Calculated properties

HISS predicts that a neutral H interstitial in Nb4Ru (P-1) (35-atom cell) has a density of states within about 0.4 eV of the Fermi level of 0.532 states/eV per atom.
vdW-DF gives PbTe3 (P4/nmm) a density of states within about 0.4 eV of the Fermi level of 0.502 states/eV per atom.
r²SCAN+SOC predicts that neutral interstitial Ag in CaPd₂Ag₄ (I4/mmm, no. 139) (cell size N_atoms = 28) has a density of states within about 0.4 eV of the Fermi level of 0.328 states/eV per atom.
HSE06 gives a neutral Y-on-Pt antisite in YRhPt (Imma) (36-atom cell) a density of states within about 0.4 eV of the Fermi level of 0.565 states/eV per atom.
HSE06 gives a neutral W vacancy defect in NbW₂Mo₅ (I4/mmm, no. 139) (cell size N_atoms = 32) a density of states within about 0.4 eV of the Fermi level of 0.483 states/eV per atom.
HSEsol predicts that Cl replacing Se (site 2 of 2) in ordered ScSe₀.₇₅S₀.₂₅ (Cmmm, no. 65) (on 1 of 12 sublattice sites) has a density of states within about 0.4 eV of the Fermi level of 0.406 states/eV per atom.
r²SCAN gives Hf replacing Au in L12-ordered Au₃Cu (doped with 16.7% hafnium) a density of states within about 0.4 eV of the Fermi level of 0.517 states/eV per atom.
r²SCAN predicts that La₂Ni₃P₄ (P-4m2, no. 115) has a density of states within about 0.4 eV of the Fermi level of 0.387 states/eV per atom.
r²SCAN predicts that In replacing Ti in TiS (P6₃/mmc, no. 194) (on 1 of 18 sublattice sites) has a density of states within about 0.4 eV of the Fermi level of 0.592 states/eV per atom.
LDA gives Y₂Co₄Si₃P (P4mm, no. 99) a density of states within about 0.4 eV of the Fermi level of 0.663 states/eV per atom and a largest spin moment on one atom of 0.180 μB.
r²SCAN predicts that neutral interstitial Sr in Sr₂Pd₄Sn₃As (P-4m2, no. 115) (cell size N_atoms = 30) has a density of states within about 0.4 eV of the Fermi level of 0.460 states/eV per atom.
MS0 gives N replacing C in Ti₂AlC MAX phase (P6₃/mmc, no. 194) (on 1 of 8 sublattice sites) a density of states within about 0.4 eV of the Fermi level of 0.367 states/eV per atom.